Computed values

Formula & Space group & System & Theory & Remark & Result \\
\hline
TaMoPtNi & Pmmm, no. 47 & - & HSE06 & - & V/N 14.5 Å3/atom \\
Sn4SSeTe2 & R3m & +2.4% biaxial strain in the (11-20) plane & PET-OMat-S (machine-learned potential) & - & V/N 30.6 Å3/atom \\
ReAlPb & I4mm, no. 107 & - & WC & without LO-TO splitting & highest phonon wavenumber at q = 0 (without LO–TO splitting) 317 1/cm \\
C$_2$H$_3$AgClN & P2$_1$/m, no. 11 & 4.5 GPa & DD-RSH-CAM & - & calculated bandgap energy 5.46 eV \\
BaNi$_3$ & R$\bar{3}$m, no. 166 & -2% strain applied along the [0001] axis & PBEsol & - & calculated bandgap energy 0.00 eV \\
Ca$_5$Bi$_2$O$_2$ & P4/mmm, no. 123 & - & optB86b-vdW & - & V/N 23.8 Å3/atom \\
Pb4Se3S & Cm & - & PBEsol & doubtful & V/N 35.6 Å3/atom \\
θ-tantalum nitride & - & +1.5% equibiaxial strain in (10$\bar{1}$0), other strain components zero & r2SCAN & - & electronic DOS in a window of about ±0.2 eV centered on the Fermi energy 0.026 states/eV per atom; energy difference ΔE with respect to the unstrained lattice 13.29 meV/atom; mean in-plane stress σ$_∥$ (positive = tensile) 12.77 GPa \\
HfCuP & P$\bar{6}$m2, no. 187 & - & r2SCAN & - & V/N 14.7 Å3/atom \\
HfSn$_2$GeO$_8$ & Cmm2, no. 35 & - & PBEsol & - & calculated bandgap energy 1.78 eV \\
SrTiPt$_2$Ga & I$\bar{4}$m2, no. 119 & -1.5% equibiaxial strain in (001), other strain components zero & r²SCAN-L & - & calculated bandgap energy 0.00 eV \\
KPS$_2$ & P$\bar{3}$m1, no. 164 & - & LDA & - & enthalpy of formation -0.58 eV atom⁻¹ \\
ZnHfN$_2$ & P3m1, no. 156 & - & PBEsol & - & enthalpy of formation -1.13 eV atom⁻¹ \\
CaF2-type nickel disilicide & - & +3% strain applied along the [110] axis & MACE-MPA-0 (machine-learned potential) & - & energy difference ΔE with respect to the unstrained lattice 5.057 meV/atom; uniaxial tensile stress (negative in compression) 4.014 GPa \\
Zr2SbS & R3m & - & HSE06 & - & V/N 20.5 Å3/atom \\
Ga$_2$Al$_2$N$_3$As & Pmm2, no. 25 & - & SevenNet-l3i5 (machine-learned potential) & doubtful: it relaxed to a cell whose proportions differ from the given one's by over 8% & enthalpy of formation -0.61 eV atom⁻¹ \\